Calculated properties

Task: estimate the transition-state theory on r2SCAN+rVV10 result for the reaction Ru(PhEt)(Et-chd) → Ru(PhEt)* + Et-chd (Ru(PhEt)(Et-chd) = (1-ethyl-1,4-cyclohexadiene)(ethylbenzene)ruthenium) on native oxide of Co metal (wurtzite CoO(0001) model, 5.7 bridging OH groups per nm²) (A = 1.40 nm², P = 10 Pa) (remark: this method missed its lab check on sticking probabilities; a lower path may exist; crowded by its periodic images).
Answer: Arrhenius activation energy at 250 °C, relative to the adsorbed state 1.33 eV, log10 of the attempt frequency for reaction from the adsorbed state in s⁻¹ at 250 °C 13.7 and lg(k/s⁻¹) for the reaction starting from the adsorbed state, 250 °C 0.9